Calculated properties

Crystal; Space group; System; Method; Remark; Valence band maximum below the vacuum level [eV]
Bi₂Sb₂S₃Te₃; Cm; 2D sheet, layer count 2; PBE+D3(BJ); doubtful; 5.15